Simulation summary

| compound | case | theory | remark | O K-edge XAS peak cross-section (1st of 2 peaks) [Mb] | absolute height of the 2nd of 2 peaks in the oxygen K-edge absorption spectrum [Mb] |
|---|---|---|---|---|---|
| a-InGaZnO4 obtained at a quenching rate of 3 K ps⁻¹ | O atom (neighbours Ga at 2.00 Å (which has 5 O), Zn at 2.10 Å (4 O), In at 2.14 Å (5 O), In at 2.43 Å (6 O); 1.91 Å from the defect) at an O vacancy (charge +2; the missing O was bonded to 2 In and 2 Ga; nearest metals Ga at 2.0 Å, Ga at 2.3 Å, In at 2.5 Å, In at 2.5 Å and Ga at 3.0 Å), broadening = 1 eV, energy calibrated to expt. ZnO peak | r²SCAN with a full core hole | not checked against measurements; a learned potential made the glass | 1.24 | 0.55 |